Computed values

Formula; Space group; System; Functional; Remark; Result
a-InGaZnO₄ obtained at a quenching rate of 3 K ps⁻¹; -; "In atom (bonded to 6 O; 2.45 Å from the defect) at interstitial H (charge -1; as a hydroxyl; nearest metals In at 2.5 Å, In at 2.5 Å, In at 2.7 Å, Zn at 2.8 Å and Zn at 2.8 Å)"; DFT (r2SCAN); "not checked against measurements; a learned potential made the glass; it may ionize in a larger cell; metals trap two of the electrons, and in HSE06 such forms are almost never as stable as charge +1; includes a lasting rearrangement of the glass; without the cell's charged background, about 0.2 eV higher per unit of positive charge; with the core hole its sign may differ"; "In 1s binding energy shift in the initial-state approximation, relative to the In mean in the pristine film -0.11 eV; change in the atom's initial-state In 1s binding energy on introducing the defect -0.27 eV"
the reaction MoBr4* → MoBr3* + Br* on Mo(110) precovered with 5.3 I per nm²; -; 1.12 nm² cell; rev-vdW-DF2; "this method puts whole depositions too far uphill; the layer rearranges into a higher form than its reference, and a lower one may exist"; reaction energy with each species adsorbed separately -0.75 eV
Ni solute at the Σ9(221)[11̄0] STGB in fcc Ag; -; area per solute atom of 0.76 nm²; RPBE; only its sign in r2SCAN was checked against measurements; Rice-Wang change in work of separation per solute atom, solute left in its as-cleaved position (negative if embrittling) 0.41 eV
the reaction SiHF2* → SiF2* + H* on Si-terminated TaSi2(10-12); -; -; optB88-vdW//rev-vdW-DF2; the same calculation in rev-vdW-DF2 missed its lab check; ETS − EIS, with the adsorbed reactant as initial state 0.33 eV
monoclinic (P21/c) Hf0.5Zr0.5O2 with Y on 3.12% of the cation sites and Ta on 3.12% of the cation sites; -; stress-free, one quasi-random Hf15Zr15YTaO64 cell; r²SCAN+rVV10; -; "density (ρ) 7.988 g/cm³; effective polar optical phonon frequency 345 cm^-1"
(2×1)-reconstructed Si(100) carrying one Cl on every dimer atom; -; etch step Cl2(g) → Cl (held as an anion, near the surface but with no covalent bond to it) + Cl (on the site's own Si and its neighbour Si), with the surface's Si-Si parted (the first reaction of Cl2 near the Si-Si back bond of (*Si)2(*SiCl)SiCl), in-plane supercell area: 1.18 nm2; transition-state theory on HSE06-D3(BJ)//r²SCAN+rVV10; "r2SCAN+rVV10 missed its lab check on barriers; another bond may react more easily"; "lg(r/s⁻¹) per free surface site at 25 °C, starting from the gas at a pressure of 1 Torr -8.3; lg(r/s⁻¹) per free surface site at 250 °C, starting from the gas at a pressure of 1 Torr -3.7; lg(r/s⁻¹) per free surface site at 600 °C, starting from the gas at a pressure of 1 Torr -1.1; log10 of the kinetic constant in s⁻¹ for the adsorbed molecule passing over the barrier at 25 °C -1.7; log10 of the kinetic constant in s⁻¹ for the adsorbed molecule passing over the barrier at 250 °C 4.0"
monoclinic HfO2; P21/c; C on O's site next to Si on Hf's site, charge +1, spin 1/2, on the O site with 4 Hf at a mean 2.20 Å, about C1 symmetry; r²SCAN on HSE06 geometries; this charge is never the stable one; "total spin population on the C atoms 0.73 electrons; total spin population on the Hf atoms 0.03 electrons; total spin population on the O atoms 0.22 electrons; total spin population on the Si atoms 0.02 electrons"
polar orthorhombic (Pca21) ZrO₂ with Sc on 6.25% of the cation sites and compensating vacancies on 1.56% of the O sites; -; film orientation (001), biaxial strain -2%, one Zr₃₀Sc₂O₆₃ SQS, switching path: uniform, via tetragonal; HSE06 on r²SCAN+rVV10 geometries; not checked against measurements; switching barrier Eb 29.5 meV per formula unit
gaseous RhS; -; name: rhodium monosulfide; ωB97X-D3(BJ); -; Rh-S internuclear distance 2.044 Å
fcc Rh(111)/TiN(001)/fcc Rh(111) junction with 2 atomic layers of rock-salt TiN; -; bottom-up layer order, 16:11:16 surface meshes in the common cell, largest strain 1.6%, in-plane misorientation of close-packed rows 4° between layers 1 and 2 and 4° between layers 2 and 3, crystal axes of the two leads aligned; r²SCAN + Landauer transport; "this method missed its lab check on sharp joins of pure metals; an idealized interface; it has moments that may be an artifact"; "RA product 1.78 fΩ m²; R̄ 79.8 %; specific Landauer conductance (per unit area) 0.4484 ×10¹⁵ S/m²"
gas-phase reaction Zr(tBu)Cl3 → ZrHCl3 + Me2C=CH2; -; -; transition-state theory on CCSD(T)//PBE0-D3(BJ); not checked against measurements; "log10 k∞ (s⁻¹) at 200 °C -0.6; log10 k∞ (s⁻¹) at 300 °C 1.9; log10 k∞ (s⁻¹) at 400 °C 3.6"
isolated neutral Be–C diatomic system; -; for the lowest state found, signed by the polarity of the carbon end; scalar-relativistic r²SCAN; -; "dipole moment at a separation of 0.05 Å -0.05 D; dipole moment at a separation of 0.07 Å -0.11 D; dipole moment at a separation of 0.1 Å -0.23 D; dipole moment at a separation of 0.125 Å -0.33 D; dipole moment at a separation of 0.15 Å -0.44 D; dipole moment at a separation of 0.2 Å -0.66 D"